Computed values

## ordered Ta2In0.5Ga0.5 in C2/m
PET-OMat-S (machine-learned potential) results
E_form: 0.02 eV atom⁻¹

## ordered Ba2SbAs0.5P0.5Sn in Pm, periodic 1/1 multilayer
SevenNet-0 (machine-learned potential) results
E_form: -0.87 eV atom⁻¹

## ordered Sr0.5Ca0.5AuZn in Pmc21, periodic 1/1 multilayer
SevenNet-l3i5 (machine-learned potential) results
E_form: -0.60 eV atom⁻¹

## intermetallic HfZrAl3 in Cc, periodic 2/2 multilayer
r2SCAN results
E_form: -0.53 eV atom⁻¹

## intermetallic Nb2Al3Pt3 in Pmmm, periodic 1/1 multilayer
PBEsol results
E_form: -0.60 eV atom⁻¹

## intermetallic Fe2CoPdNi4 in P4/mmm, periodic 1/1 multilayer
r2SCAN results
E_form: -0.10 eV atom⁻¹

## intermetallic Mg2ZnAl2 in P2/m
WC results
remark: doubtful: it includes the strain energy of another functional's geometry
E_form: 0.02 eV atom⁻¹

## ordered Hg0.75Zn0.25Se0.5Te0.5 in P3m1
MACE-MPA-0+D3(BJ) (machine-learned potential) results
E_form: -0.22 eV atom⁻¹

## Sc4AuCuAgCd in R3m, 1 + 1 superlattice
SevenNet-0 (machine-learned potential) results
E_form: -0.44 eV atom⁻¹

## VMoNi4 in Pmmm, 1 + 1 superlattice
RPA@r²SCAN results
E_form: -0.13 eV atom⁻¹

## wurtzite-derived Mg2SbN3 in Cmc21
PET-OMat-S (machine-learned potential) results
E_form: -0.42 eV atom⁻¹

## CoIn2 in I4/mcm
PBEsol results
E_form: -0.01 eV atom⁻¹

## ordered AlSe0.5S0.5 in Cmme, periodic 2/2 multilayer
PET-OMAD-S (machine-learned potential) results
E_form: -0.67 eV atom⁻¹

## intermetallic WPt2Pd2 in C2/m
WC results
remark: doubtful: it includes the strain energy of another functional's geometry
E_form: -0.24 eV atom⁻¹

## Co2NiPdSi4 (cobalt nickel palladium silicide) in P1, periodic 1/1 multilayer
r2SCAN results
E_form: -0.37 eV atom⁻¹

## SnHgSe2 (tin mercury selenide), two-dimensional structure
LDA results
E_form: -0.08 eV atom⁻¹